Simulation summary

According to r²SCAN, Pb<sub>3</sub>SnTe<sub>4</sub> (space group C2/m) has a lattice parameter a of 15.23 Å, a b-axis length of 4.592 Å, a unit-cell edge length c of 7.958 Å, a ρ<sub>calc</sub> of 7.578 g/cm^3, a mean NN distance of 3.223 Å and an angle β between the conventional lattice vectors a and c of 100.1 °.
According to DD-r2SCANH, I<sub>2</sub>Br (space group C2) (uniaxial strain ε = -1% along [100]) (remark: doubtful: differences from other cells or methods may come from unequal k-meshes, smearings or other settings) has a theoretical band gap of 2.17 eV.
According to PBEsol, ZnCdHg<sub>4</sub>Se<sub>2</sub>Te<sub>4</sub> (space group C2) (remark: doubtful: it relaxed to a cell whose proportions differ from the given one's by over 8%) has a theoretical band gap of 0.66 eV.
According to MS1, molybdenum diphosphide (space group C2/m) has a mean density of states in a window of roughly ±0.2 eV centred on E<sub>F</sub> of 0.195 states/eV per atom.
At the PET-OMat-S+D3(BJ) (machine-learned potential) level, Hf4ZrS6Se4 (space group P3m1) shows an isotropic shear modulus μ (Hill approximation) of 28.45 GPa, a Young's modulus (Voigt–Reuss–Hill average) of 69.36 GPa, a single-crystal elastic constant C11 of 129.8 GPa, a single-crystal elastic constant C12 of 29.09 GPa, a single-crystal elastic constant C13 of 11.05 GPa and a single-crystal elastic constant C33 of 51.15 GPa.
At the r2SCAN+rVV10 level, YHfNO<sub>2</sub> (space group I2<sub>1</sub>2<sub>1</sub>2<sub>1</sub>) (20 GPa) shows a conduction-band effective mass of 0.54 m_e.
At the r²SCAN level, Ta<sub>2</sub>ZnC (space group R-3m) (constrained to the Mo<sub>2</sub>ZnC lattice) shows a single-crystal elastic constant C13 of 172.8 GPa, a single-crystal elastic constant C33 of 373.9 GPa, a single-crystal elastic constant C44 of 145.5 GPa, a Poisson's ratio (Hill) of 0.301, a polycrystalline longitudinal sound velocity of 5.548 km s⁻¹ and a polycrystalline transverse sound velocity of 2.961 km s⁻¹.
According to PET-MAD-S 1.6 (machine-learned potential), Hg<sub>5</sub>ZnS<sub>2</sub>Te<sub>4</sub> (space group P3m1) (remark: without LO-TO splitting) has a highest phonon wavenumber at q = 0 (without LO–TO splitting) of 288 cm⁻¹.
At the PBEsol level, CsVN<sub>2</sub> (space group Fd-3m) (uniaxial strain ε = -0.5% along [110]) shows a theoretical minimum vertical band gap of 0.567 eV.
At the r²SCAN level, RbK3Ga4H4 (space group Pm) shows a theoretical band gap of 0.00 eV.
According to HSE06, B<sub>5</sub>Al<sub>3</sub>PSb<sub>7</sub> (space group Pmm2) (remark: doubtful: it includes the strain energy of another functional's geometry) has a heat of formation of 0.21 eV per atom.
At the HSE06+D3 level, CH<sub>6</sub>BF<sub>4</sub>N<sub>3</sub> (space group R3m) (2 GPa) shows a conduction-band effective mass of 2.01 m_e.
At the HSEsol level, Ag<sub>3</sub>SbO<sub>4</sub> (space group C2/c) shows a theoretical band gap of 0.72 eV.
According to PBEsol, InScAl2N4 (space group I-4m2) has a heat of formation of -1.03 eV per atom.
At the r2SCAN+D3(BJ) level, HgP<sub>2</sub> (space group P6<sub>3</sub>/mmc) (under biaxial strain of +2% in the (0001) plane) shows an E<sub>strained</sub> − E<sub>unstrained</sub> of 7.327 meV atom⁻¹ and an average of the two in-plane principal stresses (tension taken as positive) of 2.559 GPa.
According to PBEsol+DMFT, TiPt2CoGe2 (space group P-6m2) (at 9 GPa) has a largest long-lived d-shell local moment in the paramagnetic state of 0.357 μB, a max. instantaneous d moment of 1.660 μB and a quasiparticle mass renormalisation of 1.342.